Calculated properties

Formula & Symmetry & Functional & Result \\
\hline
Ga$_{2}$ScZn & P4/mmm, #123 & r2SCAN & states at the Fermi level per eV per atom of its element (Sc 3d) 0.54; states at the Fermi level per eV per atom of its element (Zn 3d) 0.011; states at the Fermi level per eV per atom of its element (Ga 4s) 0.023; states at the Fermi level per eV per atom of its element (Ga 4p) 0.19 \\
SrMg2PtIn & I4mm & r2SCAN & states at the Fermi level per eV per atom of its element (Sr 4d) 0.66; states at the Fermi level per eV per atom of its element (Pt 5d) 0.19; states at the Fermi level per eV per atom of its element (In 5s) 0.053; states at the Fermi level per eV per atom of its element (In 5p) 0.92 \\
Au$_{2}$Sc$_{2}$Zn$_{15}$ & R$\bar{3}$m, #166 & r2SCAN & states at the Fermi level per eV per atom of its element (Sc 3d) 1.24; states at the Fermi level per eV per atom of its element (Au 5d) 0.054; states at the Fermi level per eV per atom of its element (Zn 3d) 0.008 \\
GeLaNRu & P4/nmm, #129 & r2SCAN & states at the Fermi level per eV per atom of its element (La 5d) 0.23; states at the Fermi level per eV per atom of its element (La 4f) 0.040; states at the Fermi level per eV per atom of its element (Ru 4d) 0.82; states at the Fermi level per eV per atom of its element (Ge 4s) 0.022; states at the Fermi level per eV per atom of its element (Ge 4p) 0.085; states at the Fermi level per eV per atom of its element (N 2p) 0.051 \\
AgAu$_{4}$BaIn$_{2}$ & R$\bar{3}$m, #166 & r2SCAN & states at the Fermi level per eV per atom of its element (Ba 5d) 0.52; states at the Fermi level per eV per atom of its element (Ag 4d) 0.043; states at the Fermi level per eV per atom of its element (Au 5d) 0.076; states at the Fermi level per eV per atom of its element (In 5s) 0.12; states at the Fermi level per eV per atom of its element (In 5p) 0.62 \\
ordered TaW$_{1.5}$Mo$_{0.5}$ & Cmmm, #65 & r2SCAN & states at the Fermi level per eV per atom of its element (Ta 5d) 0.28; states at the Fermi level per eV per atom of its element (W 5d) 0.37; states at the Fermi level per eV per atom of its element (Mo 4d) 0.22 \\
Hf$_{2}$MnPd & P4/mmm, #123 & r2SCAN & states at the Fermi level per eV per atom of its element (Hf 5d) 0.49; states at the Fermi level per eV per atom of its element (Mn 3d) 0.43; states at the Fermi level per eV per atom of its element (Pd 4d) 0.25 \\
FeNb$_{4}$Si & I422, #97 & r2SCAN & states at the Fermi level per eV per atom of its element (Nb 4d) 0.82; states at the Fermi level per eV per atom of its element (Fe 3d) 0.55; states at the Fermi level per eV per atom of its element (Si 3p) 0.12 \\
Cr$_{4}$Hf$_{2}$Si$_{5}$ & Ibam, #72 & r2SCAN & states at the Fermi level per eV per atom of its element (Hf 5d) 0.51; states at the Fermi level per eV per atom of its element (Cr 3d) 0.81; states at the Fermi level per eV per atom of its element (Si 3p) 0.092 \\
Sc2ZrP & Cmcm & r2SCAN & states at the Fermi level per eV per atom of its element (Sc 3d) 0.68; states at the Fermi level per eV per atom of its element (Zr 4d) 0.41; states at the Fermi level per eV per atom of its element (P 3p) 0.068 \\
AuPtYZn & R3m, #160 & r2SCAN & states at the Fermi level per eV per atom of its element (Y 4d) 0.74; states at the Fermi level per eV per atom of its element (Pt 5d) 0.17; states at the Fermi level per eV per atom of its element (Au 5d) 0.054; states at the Fermi level per eV per atom of its element (Zn 3d) 0.009 \\
In7Sn2 & P-31m & r2SCAN & states at the Fermi level per eV per atom of its element (In 5s) 0.15; states at the Fermi level per eV per atom of its element (In 5p) 0.32; states at the Fermi level per eV per atom of its element (Sn 5s) 0.081; states at the Fermi level per eV per atom of its element (Sn 5p) 0.46 \\